Computed values

r²SCAN predicts that monoclinic chromium selenide Cr5Se8 (space group C2/m, monoclinic) has a ⟨q_Bader⟩(Cr) of 1.24 e and a ⟨q_Bader⟩(Se) of -0.77 e. r²SCAN predicts that orthorhombic scandium iridium silicide ScIrSi2 (space group Pnma, orthorhombic) has a ⟨q_Bader⟩(Sc) of 1.57 e, a ⟨q_Bader⟩(Ir) of -1.87 e and a ⟨q_Bader⟩(Si) of 0.15 e.